Computed values

Compound	Space group	Case	Functional	Remark	Result
NbAl3	I4/mmm	Ag on Al's site, the lowest of the inequivalent sites, rich limits set by the pure elements or spontaneous vacancies, ignoring other compounds	DFT (r2SCAN)	not checked against measurements	solution energy of Ag under Nb-rich conditions, relative to bulk Ag 0.56 eV; solution energy of Ag under Al-rich conditions, relative to bulk Ag 1.21 eV
AlOs	Pm3̄m	He bound to the Al vacancy, He coordinated by 7 Al + 7 Os, with an Os_Al antisite, including the vacancy formation energy, μ_He from He gas, μ_Al of elemental Al	PBEsol on rescaled r2SCAN geometries	not checked against measurements	dissolution energy neglecting zero-point vibrations 4.69 eV; solution energy including r2SCAN zero-point energy 4.78 eV
Ta2AlC	P63/mmc	Ge on Al's site	optB86b-vdW on r2SCAN geometries	not checked against measurements	solution energy of Ge relative to bulk Ge and bulk Al 0.25 eV
WC	P-6m2	Fe on W's site, rich limits set by the pure elements or spontaneous vacancies, ignoring other compounds	optB86b-vdW on r2SCAN geometries	not checked against measurements	solution energy of Fe under W-rich conditions, relative to bulk Fe 1.95 eV; solution energy of Fe under C-rich conditions, relative to bulk Fe 1.46 eV
HfC	Fm3̄m	Cr interstitial (Crᵢ)	PBEsol on r2SCAN geometries	not checked against measurements	dissolution energy of Cr, referenced to bulk Cr 7.02 eV
Zr₂Al₂O₇ in the amorphous state	-	one Ne atom, lowest-energy interstitial site of one cell, centre 2.04 Å from the nearest pristine host atom, shortest contact with the host Ne···O 2.46 Å	rev-vdW-DF2 on r2SCAN+rVV10 geometries	not checked against measurements; a learned potential made the glass; bonds of the glass change	incorporation energy E_inc (free-gas reference, negative means bound) 1.17 eV
AlV₂C	P6₃/mmc	Sn-for-Al substitution (Sn_Al)	PBEsol on r2SCAN geometries	not checked against measurements	solution energy of Sn relative to bulk Sn and bulk Al 0.44 eV
Ti3SiC2	P63/mmc	Be on Ti's site, the lowest of the inequivalent sites	optB86b-vdW on r2SCAN geometries	not checked against measurements	solution energy of Be relative to bulk Be and bulk Ti 2.90 eV